Computed values

With HSE06, we obtain for the (11-20) surface plane of Bi₂Zn₂Ca in P-3m1, #164 (9.1-Å-thick slab) a theoretical band-gap energy of 0.96 eV.
Calculations on Al2MoW4 in R-3m with EAM (force field) yield a V/N of 16.5 Å³/atom.